DFT results

HSE06 predicts that Fe on Mg's site in MgO (Fm-3m) (in its lowest form at each charge) (remark: the supercell may bias an open shell's anisotropy; not checked against measurements) has a (0/-1) charge transition level above the VBM at -1.5% hydrostatic volume change of 6.051 eV, a (0/-1) charge transition level above the VBM at +1.5% hydrostatic volume change of 5.956 eV, a charge transition level ε(0/-1) relative to the VBM at -2% biaxial strain in the (001) plane, most favorable defect orientation of 6.044 eV, a charge transition level ε(0/-1) relative to the VBM at +2% biaxial strain in the (001) plane, most favorable defect orientation of 5.921 eV, a Fermi level above EV at which the stable charge state changes between 0 and -1, for the lowest-energy defect orientation at -1% strain under uniaxial stress along [110] of 5.995 eV and a Fermi level above EV at which the stable charge state changes between 0 and -1, for the lowest-energy defect orientation at +1% strain under uniaxial stress along [110] of 5.948 eV. HSE06 gives the (V_O–V_O) defect complex in zircon-type hafnium(IV) silicate (in its lowest form at each charge) (remark: its two charges lie on unlike sites or axes; not checked against measurements) a (+4/+2) charge transition level above the VBM at -1.5% hydrostatic volume change of 3.287 eV, a (+4/+2) charge transition level above the VBM at +1.5% hydrostatic volume change of 3.405 eV, a CTL (+4/+2) referenced to the valence band edge, +2% in-plane biaxial strain on (001) of 3.397 eV, a Fermi level above EV at which the stable charge state changes between +4 and +2, for the lowest-energy defect orientation at -1% strain under uniaxial stress along [100] of 3.300 eV and a Fermi level above EV at which the stable charge state changes between +4 and +2, for the lowest-energy defect orientation at +1% strain under uniaxial stress along [100] of 3.330 eV. HSE06 predicts that the (H_i–H_i) defect complex in rhombohedral lanthanum aluminium oxide (R-3c) (in its lowest form at each charge) (remark: rough, as the host's stress is far from linear; not checked against measurements) has a (+2/0) charge transition level above the VBM at -1.5% hydrostatic volume change of 3.367 eV, a (+2/0) charge transition level above the VBM at +1.5% hydrostatic volume change of 3.372 eV and a CTL (+2/0) referenced to the valence band edge, +2% in-plane biaxial strain on (001) of 3.377 eV. HSE06 predicts that La_Hf in monoclinic hafnium(IV) oxide (in its lowest form at each charge) (remark: the supercell may bias an open shell's anisotropy; not checked against measurements) has a (0/-1) charge transition level above the VBM at -1.5% hydrostatic volume change of 0.765 eV, a (0/-1) charge transition level above the VBM at +1.5% hydrostatic volume change of 0.750 eV, a CTL (0/-1) referenced to the valence band edge, -2% in-plane biaxial strain on (001) of 0.856 eV, a CTL (0/-1) referenced to the valence band edge, +2% in-plane biaxial strain on (001) of 0.661 eV, a (0/-1) charge transition level above the VBM at -1% strain under uniaxial stress along [100] of 0.818 eV and a (0/-1) charge transition level above the VBM at +1% strain under uniaxial stress along [100] of 0.677 eV. HSE06 gives W on In's site next to interstitial F in InGaZnO4 (P2/m) (with its cations ordered, in its lowest form at each charge) (remark: the supercell may bias an open shell's anisotropy; not checked against measurements) a (+2/+1) charge transition level above the VBM at -1.5% hydrostatic volume change of 2.295 eV, a (+2/+1) charge transition level above the VBM at +1.5% hydrostatic volume change of 2.432 eV, a CTL (+2/+1) referenced to the valence band edge, -2% in-plane biaxial strain on (001) of 2.532 eV, a CTL (+2/+1) referenced to the valence band edge, +2% in-plane biaxial strain on (001) of 2.256 eV, a (+2/+1) charge transition level above the VBM at -1% strain under uniaxial stress along [100] of 2.430 eV and a (+2/+1) charge transition level above the VBM at +1% strain under uniaxial stress along [100] of 2.304 eV. HSE06 gives V_In in bixbyite diindium trioxide (Ia-3) (in its lowest form at each charge) (remark: the supercell may bias an open shell's anisotropy; its two charges lie on unlike sites or axes; not checked against measurements) a (0/-3) charge transition level above the VBM at -1.5% hydrostatic volume change of 2.132 eV, a (0/-3) charge transition level above the VBM at +1.5% hydrostatic volume change of 2.057 eV, a charge transition level ε(0/-3) relative to the VBM at -2% biaxial strain in the (001) plane, most favorable defect orientation of 2.125 eV, a charge transition level ε(0/-3) relative to the VBM at +2% biaxial strain in the (001) plane, most favorable defect orientation of 2.038 eV, a Fermi level above EV at which the stable charge state changes between 0 and -3, for the lowest-energy defect orientation at -1% strain under uniaxial stress along [110] of 2.111 eV and a Fermi level above EV at which the stable charge state changes between 0 and -3, for the lowest-energy defect orientation at +1% strain under uniaxial stress along [110] of 2.088 eV. HSE06 predicts that Ni on Si's site in diamond cubic Si (Fd-3m) (in its lowest form at each charge) (remark: the spin is unsure) has a (-1/-2) charge transition level above the VBM at -1.5% hydrostatic volume change of 1.052 eV, a (-1/-2) charge transition level above the VBM at +1.5% hydrostatic volume change of 1.007 eV, a Fermi level above EV at which the stable charge state changes between -1 and -2, for the lowest-energy defect orientation at -1% strain under uniaxial stress along [110] of 0.992 eV and a Fermi level above EV at which the stable charge state changes between -1 and -2, for the lowest-energy defect orientation at +1% strain under uniaxial stress along [110] of 1.019 eV. HSE06 gives the (V_O–As_Ge) defect complex in rutile germanium(IV) oxide (P42/mnm) (in its lowest form at each charge) (remark: the pair may not be bound; its two charges lie on unlike sites or axes; not checked against measurements) a (+3/+1) charge transition level above the VBM at -1.5% hydrostatic volume change of 1.517 eV, a (+3/+1) charge transition level above the VBM at +1.5% hydrostatic volume change of 1.545 eV, a CTL (+3/+1) referenced to the valence band edge, -2% in-plane biaxial strain on (001) of 1.556 eV, a CTL (+3/+1) referenced to the valence band edge, +2% in-plane biaxial strain on (001) of 1.577 eV, a (+3/+1) charge transition level above the VBM at -1% strain under uniaxial stress along [100] of 1.537 eV and a (+3/+1) charge transition level above the VBM at +1% strain under uniaxial stress along [100] of 1.539 eV. HSE06 gives Ru_Zr in monoclinic zirconium(IV) oxide (in its lowest form at each charge) (remark: the supercell may bias an open shell's anisotropy; not checked against measurements) a (+1/0) charge transition level above the VBM at -1.5% hydrostatic volume change of 1.908 eV, a (+1/0) charge transition level above the VBM at +1.5% hydrostatic volume change of 1.916 eV, a CTL (+1/0) referenced to the valence band edge, -2% in-plane biaxial strain on (001) of 2.063 eV, a CTL (+1/0) referenced to the valence band edge, +2% in-plane biaxial strain on (001) of 1.834 eV, a (+1/0) charge transition level above the VBM at -1% strain under uniaxial stress along [100] of 1.933 eV and a (+1/0) charge transition level above the VBM at +1% strain under uniaxial stress along [100] of 1.875 eV. HSE06 predicts that F on O's site in HfZrO4 (Pc) (an ordered alloy, in its lowest form at each charge) (remark: the supercell may bias an open shell's anisotropy; its two charges lie on unlike sites or axes; not checked against measurements) has a (+1/0) charge transition level above the VBM at -1.5% hydrostatic volume change of 5.324 eV, a (+1/0) charge transition level above the VBM at +1.5% hydrostatic volume change of 5.235 eV, a CTL (+1/0) referenced to the valence band edge, +2% in-plane biaxial strain on (001) of 5.260 eV, a (+1/0) charge transition level above the VBM at -1% strain under uniaxial stress along [100] of 5.244 eV and a (+1/0) charge transition level above the VBM at +1% strain under uniaxial stress along [100] of 5.305 eV. HSE06 gives C_O in α-quartz silicon(IV) oxide (in its lowest form at each charge) (remark: the supercell may bias an open shell's anisotropy; not checked against measurements) a (-1/-2) charge transition level above the VBM at -1.5% hydrostatic volume change of 5.649 eV, a (-1/-2) charge transition level above the VBM at +1.5% hydrostatic volume change of 5.687 eV, a CTL (-1/-2) referenced to the valence band edge, -2% in-plane biaxial strain on (001) of 5.605 eV, a CTL (-1/-2) referenced to the valence band edge, +2% in-plane biaxial strain on (001) of 5.727 eV, a Fermi level above EV at which the stable charge state changes between -1 and -2, for the lowest-energy defect orientation at -1% strain under uniaxial stress along [100] of 5.640 eV and a Fermi level above EV at which the stable charge state changes between -1 and -2, for the lowest-energy defect orientation at +1% strain under uniaxial stress along [100] of 5.667 eV. HSE06 gives Si_i in 4H-carborundum (in its lowest form at each charge) (remark: a charge isn't stable at this strain; not checked against measurements) a (0/-2) charge transition level above the VBM at -1.5% hydrostatic volume change of 3.223 eV, a CTL (0/-2) referenced to the valence band edge, -2% in-plane biaxial strain on (001) of 3.411 eV and a Fermi level above EV at which the stable charge state changes between 0 and -2, for the lowest-energy defect orientation at -1% strain under uniaxial stress along [100] of 3.122 eV. HSE06 gives the (V_N–O_N) defect complex in beta-trisilicon tetranitride (in its lowest form at each charge) (remark: the supercell may bias an open shell's anisotropy; its two charges lie on unlike sites or axes; not checked against measurements) a (0/-1) charge transition level above the VBM at -1.5% hydrostatic volume change of 4.171 eV, a (0/-1) charge transition level above the VBM at +1.5% hydrostatic volume change of 4.131 eV, a CTL (0/-1) referenced to the valence band edge, -2% in-plane biaxial strain on (001) of 3.744 eV, a CTL (0/-1) referenced to the valence band edge, +2% in-plane biaxial strain on (001) of 4.618 eV, a Fermi level above EV at which the stable charge state changes between 0 and -1, for the lowest-energy defect orientation at -1% strain under uniaxial stress along [100] of 4.182 eV and a Fermi level above EV at which the stable charge state changes between 0 and -1, for the lowest-energy defect orientation at +1% strain under uniaxial stress along [100] of 4.318 eV. HSE06 predicts that Hg_Al in 2H-aluminium nitride (in its lowest form at each charge) (remark: not checked against measurements) has a (+1/0) charge transition level above the VBM at -1.5% hydrostatic volume change of 0.572 eV, a (+1/0) charge transition level above the VBM at +1.5% hydrostatic volume change of 0.579 eV, a CTL (+1/0) referenced to the valence band edge, -2% in-plane biaxial strain on (001) of 0.801 eV, a CTL (+1/0) referenced to the valence band edge, +2% in-plane biaxial strain on (001) of 0.363 eV, a Fermi level above EV at which the stable charge state changes between +1 and 0, for the lowest-energy defect orientation at -1% strain under uniaxial stress along [100] of 0.649 eV and a Fermi level above EV at which the stable charge state changes between +1 and 0, for the lowest-energy defect orientation at +1% strain under uniaxial stress along [100] of 0.580 eV. HSE06 predicts that In_Sn in tetragonal rutile tin(IV) oxide (in its lowest form at each charge) (remark: the supercell may bias an open shell's anisotropy; not checked against measurements) has a (0/-1) charge transition level above the VBM at -1.5% hydrostatic volume change of 0.515 eV, a (0/-1) charge transition level above the VBM at +1.5% hydrostatic volume change of 0.544 eV, a CTL (0/-1) referenced to the valence band edge, -2% in-plane biaxial strain on (001) of 0.516 eV, a CTL (0/-1) referenced to the valence band edge, +2% in-plane biaxial strain on (001) of 0.557 eV, a (0/-1) charge transition level above the VBM at -1% strain under uniaxial stress along [100] of 0.531 eV and a (0/-1) charge transition level above the VBM at +1% strain under uniaxial stress along [100] of 0.534 eV. HSE06 gives Mn on Al's site in α-Al2O3 (R-3c) (in its lowest form at each charge) (remark: the supercell may bias an open shell's anisotropy; not checked against measurements) a (+1/0) charge transition level above the VBM at -1.5% hydrostatic volume change of 2.765 eV, a (+1/0) charge transition level above the VBM at +1.5% hydrostatic volume change of 2.636 eV, a CTL (+1/0) referenced to the valence band edge, -2% in-plane biaxial strain on (001) of 2.796 eV, a CTL (+1/0) referenced to the valence band edge, +2% in-plane biaxial strain on (001) of 2.388 eV, a Fermi level above EV at which the stable charge state changes between +1 and 0, for the lowest-energy defect orientation at -1% strain under uniaxial stress along [100] of 2.679 eV and a Fermi level above EV at which the stable charge state changes between +1 and 0, for the lowest-energy defect orientation at +1% strain under uniaxial stress along [100] of 2.606 eV. HSE06 gives P_i in cubic indium monophosphide (F-43m) (in its lowest form at each charge) a (0/-1) charge transition level above the VBM at -1.5% hydrostatic volume change of 1.280 eV, a Fermi level above EV at which the stable charge state changes between 0 and -1, for the lowest-energy defect orientation at -1% strain under uniaxial stress along [110] of 1.242 eV and a Fermi level above EV at which the stable charge state changes between 0 and -1, for the lowest-energy defect orientation at +1% strain under uniaxial stress along [110] of 1.254 eV. HSE06 gives Pd_Si in zinc blende GeSi (an ordered alloy, in its lowest form at each charge) (remark: the same atoms are lower as another defect; the spin is unsure; not checked against measurements) a (+1/0) charge transition level above the VBM at -1.5% hydrostatic volume change of 0.235 eV, a (+1/0) charge transition level above the VBM at +1.5% hydrostatic volume change of 0.252 eV, a charge transition level ε(+1/0) relative to the VBM at +2% biaxial strain in the (001) plane, most favorable defect orientation of 0.019 eV, a Fermi level above EV at which the stable charge state changes between +1 and 0, for the lowest-energy defect orientation at -1% strain under uniaxial stress along [110] of 0.121 eV and a Fermi level above EV at which the stable charge state changes between +1 and 0, for the lowest-energy defect orientation at +1% strain under uniaxial stress along [110] of 0.199 eV. HSE06 predicts that a vacancy of C next to interstitial H in C (Fd-3m) (in its lowest form at each charge) has a (0/-1) charge transition level above the VBM at -1.5% hydrostatic volume change of 2.338 eV, a (0/-1) charge transition level above the VBM at +1.5% hydrostatic volume change of 2.370 eV, a charge transition level ε(0/-1) relative to the VBM at -2% biaxial strain in the (001) plane, most favorable defect orientation of 2.256 eV, a charge transition level ε(0/-1) relative to the VBM at +2% biaxial strain in the (001) plane, most favorable defect orientation of 2.217 eV, a Fermi level above EV at which the stable charge state changes between 0 and -1, for the lowest-energy defect orientation at -1% strain under uniaxial stress along [110] of 2.311 eV and a Fermi level above EV at which the stable charge state changes between 0 and -1, for the lowest-energy defect orientation at +1% strain under uniaxial stress along [110] of 2.303 eV. HSE06 gives the (V_N–O_N) defect complex in wurtzite gallium mononitride (P63mc) (in its lowest form at each charge) (remark: not checked against measurements) a (+1/0) charge transition level above the VBM at -1.5% hydrostatic volume change of 2.556 eV, a (+1/0) charge transition level above the VBM at +1.5% hydrostatic volume change of 2.573 eV, a CTL (+1/0) referenced to the valence band edge, -2% in-plane biaxial strain on (001) of 2.518 eV, a CTL (+1/0) referenced to the valence band edge, +2% in-plane biaxial strain on (001) of 2.457 eV, a Fermi level above EV at which the stable charge state changes between +1 and 0, for the lowest-energy defect orientation at -1% strain under uniaxial stress along [100] of 2.463 eV and a Fermi level above EV at which the stable charge state changes between +1 and 0, for the lowest-energy defect orientation at +1% strain under uniaxial stress along [100] of 2.508 eV. HSE06 predicts that Co_Si in disilicon dinitride oxide (Cmc21) (in its lowest form at each charge) (remark: the supercell may bias an open shell's anisotropy; not checked against measurements) has a (-1/-2) charge transition level above the VBM at -1.5% hydrostatic volume change of 3.570 eV, a (-1/-2) charge transition level above the VBM at +1.5% hydrostatic volume change of 3.445 eV, a CTL (-1/-2) referenced to the valence band edge, -2% in-plane biaxial strain on (001) of 3.670 eV, a CTL (-1/-2) referenced to the valence band edge, +2% in-plane biaxial strain on (001) of 3.359 eV, a (-1/-2) charge transition level above the VBM at -1% strain under uniaxial stress along [100] of 3.540 eV and a (-1/-2) charge transition level above the VBM at +1% strain under uniaxial stress along [100] of 3.469 eV. HSE06 gives Pd_Ga in monoclinic gallium sesquioxide (in its lowest form at each charge) (remark: the supercell may bias an open shell's anisotropy; not checked against measurements) a (+1/0) charge transition level above the VBM at -1.5% hydrostatic volume change of 2.464 eV, a (+1/0) charge transition level above the VBM at +1.5% hydrostatic volume change of 2.361 eV, a CTL (+1/0) referenced to the valence band edge, -2% in-plane biaxial strain on (001) of 2.525 eV, a CTL (+1/0) referenced to the valence band edge, +2% in-plane biaxial strain on (001) of 2.203 eV, a (+1/0) charge transition level above the VBM at -1% strain under uniaxial stress along [100] of 2.411 eV and a (+1/0) charge transition level above the VBM at +1% strain under uniaxial stress along [100] of 2.408 eV. HSE06 predicts that the (V_La–F_O) defect complex in A-lanthanum sesquioxide (in its lowest form at each charge) (remark: the supercell may bias an open shell's anisotropy; a charge isn't stable at this strain; not checked against measurements) has a (-3/-4) charge transition level above the VBM at -1.5% hydrostatic volume change of 5.323 eV and a CTL (-3/-4) referenced to the valence band edge, +2% in-plane biaxial strain on (001) of 5.050 eV. HSE06 predicts that the (Li_i–Cu_Zn) defect complex in B4 zinc monoxide (in its lowest form at each charge) (remark: not checked against measurements) has a (+1/0) charge transition level above the VBM at -1.5% hydrostatic volume change of 1.684 eV, a (+1/0) charge transition level above the VBM at +1.5% hydrostatic volume change of 1.607 eV, a CTL (+1/0) referenced to the valence band edge, -2% in-plane biaxial strain on (001) of 1.605 eV, a CTL (+1/0) referenced to the valence band edge, +2% in-plane biaxial strain on (001) of 1.632 eV, a Fermi level above EV at which the stable charge state changes between +1 and 0, for the lowest-energy defect orientation at -1% strain under uniaxial stress along [100] of 1.630 eV and a Fermi level above EV at which the stable charge state changes between +1 and 0, for the lowest-energy defect orientation at +1% strain under uniaxial stress along [100] of 1.647 eV.